amorphous Ga-Zn mixed oxide with a molar Ga-to-Zn ratio of 1:5, O atom (neighbours Ga at 1.83 Å (which has 4 O), Zn at 1.99 Å (4 O), Zn at 2.02 Å (4 O), Zn at 2.27 Å (5 O)), defect-free, quenched sample 6, 1 eV broadening, energy scale calibrated to ZnO's measured peak | LAK with a full core hole on r2SCAN geometries (remark: such values missed their lab check; a learned potential made the glass) | onset of the O K-edge absorption (where the cross-section reaches 0.25 Mb): 531.68 eV | centroid of the O K-edge absorption (over 528 to 548 eV): 538.54 eV | peak energy of the O K-edge absorption (the only peak): 537.3 eV
InGaZnO4 quenched into the amorphous state at 270 K ps⁻¹, O atom (neighbours Ga at 1.80 Å (which has 4 O), Zn at 1.93 Å (4 O), In at 2.25 Å (6 O)), defect-free, quenched sample 4, 1 eV broadening, energy scale calibrated to ZnO's measured peak | r2SCAN with half a core hole (remark: such values missed their lab check; a learned potential made the glass) | onset of the O K-edge absorption (where the cross-section reaches 0.25 Mb): 531.24 eV | centroid of the O K-edge absorption (over 528 to 548 eV): 538.83 eV | peak energy of the O K-edge absorption (1st of 5 peaks): 533.6 eV | peak energy of the O K-edge absorption (2nd of 5 peaks): 537.3 eV | peak energy of the O K-edge absorption (3rd of 5 peaks): 538.7 eV | peak energy of the O K-edge absorption (4th of 5 peaks): 540.2 eV